First-principles data

| formula | functional | remark | energy of the substitutional Te above the most stable state of Te there [eV] | energy of the pair of substitutional Te and a vacancy on Rh sites above the most stable state of Te there [eV] |
|---|---|---|---|---|
| Te diffusion in the Rh bulk | r²SCAN | this method missed its lab check | 0.00 | 1.23 |